According to r2SCAN+rVV10, a surface Co atom (bonded to 7 Si, and to Zn of the adsorbate; 0.6 Å below the adsorbate-free surface's top heavy atom) beside reacted ZnMe2 (split into CH3Zn (on Co) and CH3 (on Si)) on CoSi2(111) without adsorbates, its outer trilayer consisting of one Co plane between two Si planes (coverage 0.91 per nm²) (remark: other products may be lower) has a smallest bond length d(Co–Si) of 2.26 Å, a d_max(Co–Si) of 2.34 Å and a Co–Zn(ads) bond length of 2.36 Å.